CH3OH* → CH3O* + H* on Ru(10-15) with 1.2 chd per nm² (1.69 nm² cell, chd: 1,3-cyclohexadiene) was studied in rev-vdW-DF2 (remark: this method missed its lab check on clean surfaces' barriers; the clean surface's cell may differ in width), where its change in apparent activation energy relative to the clean surface, both measured from the gas phase equals 0.36 eV.
Within rev-vdW-DF2, SiH(CH3)3(ads) → SiH(CH3)2(ads) + CH3(ads) on Br-covered Mo(110), initial Br coverage 5.3 atoms nm⁻² (simulation cell of 1.12 nm² in the surface plane) (remark: this method missed its lab check on clean surfaces' barriers; the layer rearranges into a higher form than its reference, and a lower one may exist; only an estimate, as no saddle converged; it binds differently on the clean surface) is found to have a change in apparent activation energy relative to the clean surface, both measured from the gas phase of -0.05 eV.
the conversion of surface-bound O2 to 2 O adatoms on the Rh(211) facet with an EtCp surface density of 1.7 per nm² (simulation cell of 1.78 nm² in the surface plane) was studied in rev-vdW-DF2 (remark: this method missed its lab check on clean surfaces' barriers; the clean surface's value is doubtful; the clean surface's cell may differ in width), where its change in apparent activation energy relative to the clean surface, both measured from the gas phase equals -0.20 eV.
the decomposition of surface-bound Rh(CH2CHCH2)(CO)2 to surface-bound Rh(CH2CCH2)(CO)2 and H on Si-terminated MnP-type RhSi(011) (b < a < c) bearing an I precoverage of 7.6 per nm² (simulation cell of 1.58 nm² in the surface plane) was studied in r²SCAN+rVV10//rev-vdW-DF2 (remark: the same calculation in rev-vdW-DF2 missed its lab check on clean surfaces' barriers; it binds differently on the clean surface), where its change in apparent activation energy relative to the clean surface, both measured from the gas phase equals 3.64 eV.